First-principles data

compound & space group & case & method & remark & result & measured \\
\hline
trigonal Bi$_{2}$NTi$_{6}$ & P$\bar{3}$m1, No. 164 & (0001) slab, 4.8 Å film & PBEsol & - & computed bandgap energy 0.0 eV & - \\
rhombohedral Pd$_{4}$ScSn$_{2}$Y & R$\bar{3}$m, No. 166 & - & r2SCAN+SOC & - & electronic density of states near the Fermi level (within about 0.2 eV) 0.465 states/eV per atom & - \\
monoclinic Ba$_{3}$Sr & C2/m, No. 12 & (100) slab, 15.3 Å film & r2SCAN+D3(BJ)+SOC & - & E$_{vac}$ − E$_{F}$ 2.3 eV & - \\
orthorhombic Au$_{2}$PRbSe$_{4}$ & I222, No. 23 & (010) slab, 16.0 Å film & GAM & - & electron affinity χ 3.4 eV & - \\
tetragonal AuCo$_{2}$Zr$_{2}$ & P4/mbm, No. 127 & (100) slab, 6.9 Å film & LDA & - & computed bandgap energy 0.0 eV & - \\
monoclinic Br$_{4}$InK$_{2}$Na & P2/m, No. 10 & Mg$_{\mathrm{Na}}$, 1 in 4 & PBEsol & doubtful: the moment doesn't fit the electron count, so bands are partly filled on this k-mesh & computed widest band gap in the vicinity of the Fermi level 2.523 eV; computed electronic gap between occupied and empty levels 0.000 eV & - \\
orthorhombic Ge$_{3}$MgSr & Cmcm, No. 63 & (001) slab, 4.0 Å film & r²SCAN & doubtful & electronic density of states near the Fermi level (within about 0.2 eV) 0.366 states/eV per atom & - \\
tetragonal AgAlSe$_{4}$Sn & I$\bar{4}$, No. 82 & - & HSE06 & - & computed widest band gap in the vicinity of the Fermi level 2.156 eV; computed electronic gap between occupied and empty levels 2.156 eV & AgAlSe4Sn (tetragonal): band gap 1.85 eV \\
RbLiCl2 & P4/nmm & neutral chlorine self-interstitial, 32 atoms/cell & DD-RSH-CAM & doubtful & computed widest band gap in the vicinity of the Fermi level 4.495 eV & - \\
monoclinic Al$_{6}$Co$_{3}$Cu$_{2}$Ni & Pm, No. 6 & - & PBEsol & - & mean atomic volume 12 Å³ per atom & - \\
SrCuO4 & P-1 & (001) surface, 18.4 Å film & PBEsol+DMFT & - & highest long-lived on-site d-electron moment in the paramagnetic (PM) phase 0.024 μB; largest instantaneous d-shell moment m$_{inst}$ 0.818 μB; quasiparticle mass renormalization 1.010 & - \\
CdHg2S3 & Cmc21 & (100) surface, 6.2 Å film & PBEsol & - & electron affinity χ 4.2 eV & - \\
BaIn$_{5}$Rh$_{2}$ & - & (010) film, about 8 Å thick (on the ordered crystal's own axes), with Zn for the outermost In & PBEsol & - & electronic density of states near the Fermi level (within about 0.2 eV) 0.624 states/eV per atom & - \\
tetragonal Au$_{2}$Ti & I4/mmm, No. 139 & Ge$_{\mathrm{Ti}}$, 1 in 9 & PBEsol & - & electronic density of states near the Fermi level (within about 0.4 eV) 0.653 states/eV per atom; spin polarization near the Fermi level 13.13 %; net μ$_{spin}$ per cell 1.693 μB; maximum spin magnetic moment on a single atom 0.209 μB & - \\
orthorhombic CO$_{3}$Sr & Imm2, No. 44 & - & DD-PBE0 & - & computed widest band gap in the vicinity of the Fermi level 8.494 eV; computed electronic gap between occupied and empty levels 8.494 eV & - \\
orthorhombic MoTaTe$_{4}$ & Pmn2$_{1}$, No. 31 & sheet, 2 layers & r2SCAN+D3(BJ) & - & energy of cleavage 0.5 J/m2 & - \\
RbMgMnCl6 & C2 & (100) surface, 6.5 Å film & PBEsol & - & surface energy σ 0.1 J/m2 & - \\
Fr4OCl2 & - & (100) film, about 14 Å thick (on the ordered crystal's own axes), with Rb for the outermost Fr & HISS+SOC & - & computed bandgap energy 1.8 eV & - \\
trigonal Ba$_{3}$CaFe$_{2}$O$_{9}$ & P$\bar{3}$m1, No. 164 & Ga$_{\mathrm{Fe}}$, 1 in 6 & HSE06 & - & computed widest band gap in the vicinity of the Fermi level 0.953 eV; computed electronic gap between occupied and empty levels 0.593 eV; net μ$_{spin}$ per cell 1 μB; maximum spin magnetic moment on a single atom 2.816 μB & - \\
monoclinic AgCl$_{6}$InK & C2, No. 5 & (100) slab, 3.5 Å film & r²SCAN & - & surface energy σ 0.2 J/m2 & - \\
hexagonal CNb$_{2}$Si & P6$_{3}$/mmc, No. 194 & vanadium-for-niobium substitution, 1 in 16 & PBEsol & - & substitution energy 0.3 eV & - \\
monoclinic La$_{2}$O$_{6}$PdSc & C2/m, No. 12 & S$_{\mathrm{O}}$ (4-fold site), 1 in 18 & PBEsol & - & electronic density of states near the Fermi level (within about 0.4 eV) 0.253 states/eV per atom & - \\
tetragonal AuOY & P4/nmm, No. 129 & (100) slab, 5.7 Å film & PBEsol & - & electron affinity χ 3.1 eV & - \\
hexagonal AgAl$_{3}$Ge$_{2}$La$_{3}$ & P$\bar{6}$2m, No. 189 & (10$\bar{1}$0) slab, 6.3 Å film & HSE03 & - & computed bandgap energy 0.0 eV & - \\
Ca2NF & Fd-3m & - & HSE06 & - & mean atomic volume 15 Å³ per atom & - \\
tetragonal Ir$_{3}$Si & I4/mcm, No. 140 & Li$_{\mathrm{Si}}$, 1 in 8 & PBEsol & - & substitution energy 2.3 eV & - \\
hexagonal GaHfPt & P$\bar{6}$2c, No. 190 & Sn$_{\mathrm{Ga}}$, 1 in 12 & SevenNet-l3i5 (machine-learned potential) & - & substitution energy 0.4 eV & - \\
monoclinic AgAsGeO$_{5}$ & C2/c, No. 15 & neutral V$_{\mathrm{As}}$, 32-atom cell & RS-DDH & doubtful & computed widest band gap in the vicinity of the Fermi level 1.961 eV & - \\
monoclinic Co$_{2}$Cu$_{3}$Pt$_{2}$ & C2/m, No. 12 & - & HISS & - & computed bandgap energy 0.0 eV & - \\
chalcopyrite As$_{2}$CdSi & - & Hf$_{\mathrm{Cd}}$, 1 in 10 & WC & - & net μ$_{spin}$ per cell 1.926 μB; maximum spin magnetic moment on a single atom 0.634 μB & - \\
monoclinic MnPS$_{3}$ & C2/m, No. 12 & Co$_{\mathrm{Mn}}$, 1 in 6 & rev-vdW-DF2 & - & substitution energy 1.0 eV & - \\
triclinic AgAuIn$_{2}$Te$_{8}$ & P$\bar{1}$, No. 2 & - & r²SCAN & - & heat of formation -0.1 eV atom⁻¹ & - \\